Within TASK, Si replacing Al near the interface of an amorphous Al$_{2}$O$_{3}$ layer on amorphous SiO$_{2}$ (layer: amorphous Al$_{2}$O$_{3}$, distance from interface 2: 4.9 Å, bonded atoms: 5 O) (remark: one site in one model; includes a wider rearrangement of the stack; not converged with the cell's size; the same calculation in HSE06 missed its lab check) is found to have a transition level above valence band of amorphous Al2O3 (+1/-1) of 4.40 eV.